First-principles data

RuAl (ruthenium aluminide) (Pm-3m), V_Al–S complex, S coordination: 8 Ru + 6 Al
functional: r²SCAN+rVV10 on rescaled r²SCAN geometries
remark: not checked against measurements; the lone vacancy reconstructs, with one Ru atom moved from its own site to a site of Al
interstitial S–vacancy binding energy without zero-point correction (positive = attractive): 5.45 eV
trapping energy of interstitial sulfur at the vacancy (positive if trapping is favourable, including r2SCAN zero-point energy): 5.50 eV

Cu (copper) (Fm-3m), S–vacancy complex, S at a site neighboring 12 Cu
functional: PBEsol on rescaled r²SCAN geometries
remark: not checked against measurements
interstitial S–vacancy binding energy without zero-point correction (positive = attractive): 3.35 eV
trapping energy of interstitial sulfur at the vacancy (positive if trapping is favourable, including r2SCAN zero-point energy): 3.39 eV

CuAl2 (copper dialuminide) (I4/mcm), V_Al–S complex, S coordination: 4 Al + 2 Cu
functional: PBEsol on rescaled r²SCAN geometries
remark: not checked against measurements
interstitial S–vacancy binding energy without zero-point correction (positive = attractive): 1.50 eV
trapping energy of interstitial sulfur at the vacancy (positive if trapping is favourable, including r2SCAN zero-point energy): 1.51 eV